1. β-MgPd3 (Pm-3m), compare: elements: PBEsol volume calculated with the PBEsol functional 14.90 Å^3/atom, PBEsol formation energy -0.459 eV atom⁻¹
2. ordered Cs0.5Li0.5MnSb (I4mm): r2SCAN+rVV10 theoretical direct gap Eg^dir 0.90 eV
3. KMn2Cd2P3 (R-3m): r2SCAN+rVV10 net magnetic moment μ 0.00 μ_B/atom
4. GeH3Br (P2_1/c): HSE06 theoretical band gap 5.35 eV
5. SiB4CO6 (F-43m): r2SCAN net magnetic moment μ 0.00 μ_B/atom
6. Si4As2S11 (C2): DD-r2SCANH with spin-orbit coupling theoretical band gap 5.21 eV
7. Cu3Au-type MnPd3, transition: Curie: PBE force theorem θCW (magnetic force theorem) 273 K, magnon bandwidth from the magnetic force theorem 97 meV
8. CrU2N2 (I4/mmm): r2SCAN maximum magnetic moment on an individual atom 2.40 Bohr magnetons, saturation magnetisation μ_0M_s 0.23 T, magnitude of the spin polarisation of the Fermi-level density of states 62 %, FM stabilisation energy against the most favourable competing order -156.2 meV per magnetic atom
9. La3Sn2Si (Pnma): r2SCAN net magnetic moment μ 0.00 μ_B/atom
10. BaMgMnBi2 (I-4m2): r2SCAN theoretical density 6.72 g/cc, formation energy with respect to competing phases 30 meV/atom, cohesive energy (E_coh) 2.95 eV atom⁻¹
11. MgNbO3 (P-1): HSE06 theoretical band gap 1.70 eV
12. Yb2ScTaO6 (P2_1/c): PBE ΔHf -3.15 eV atom⁻¹
13. LaCuAl3 (I4mm): PBE compression modulus 81 GPa
14. HfRh3C (Pm-3m): r2SCAN average volume per atom 13.7 Å^3/atom
15. OsBe3 (Fm-3m): r2SCAN ΔHf -0.07 eV atom⁻¹
16. Zr2Al (I4/mmm): PBEsol theoretical density 5.76 g/cc, DOS at EF 0.84 per eV per atom [experiment: Zr2Al (phase not stated): density 5.654 g/cm³ (X-ray density)]
17. CdVF4 (P2_1/c), start: HSE06: G₀W₀@HSE06 QP energy gap Eg from HSE06-based G0W0 3.24 eV, smallest direct QP gap between same-spin bands from one-shot GW on HSE06 3.27 eV, spin splitting of the conduction band edge (HSE06+G0W0) 0.07 eV, exchange splitting of the valence band maximum from G0W0 on top of HSE06 4.98 eV
18. Ba2Ti3Mo2O9 (P4/mmm), without spin polarization: PBE theoretical density 6.25 g/cc, cohesive energy (E_coh) 6.40 eV atom⁻¹, DOS at EF 0.30 per eV per atom
19. WReNi2 (Pmmn): r2SCAN net magnetic moment μ 0.00 μ_B/atom
20. Ca2LuF7 (Imm2): HSE06 net magnetic moment μ 0.00 μ_B/atom
21. Cs3ScSb2 (Ibam): r2SCAN theoretical density 3.94 g/cc, formation energy with respect to competing phases -57 meV/atom, cohesive energy (E_coh) 2.65 eV atom⁻¹
22. SrCo2PtO6 (C2/m), without spin polarization: r2SCAN+U ΔHf -1.54 eV atom⁻¹
23. BeP2O4F4 (I4_122): r2SCAN, of the electrons alone, at long wavelengths index of refraction (n) 1.213, birefringence 0.027
24. CuC3Te (P-3m1): r2SCAN+rVV10 theoretical density 4.62 g/cc, formation energy with respect to competing phases 57 meV/atom, cohesive energy (E_coh) 5.92 eV atom⁻¹, DOS at EF 0.43 per eV per atom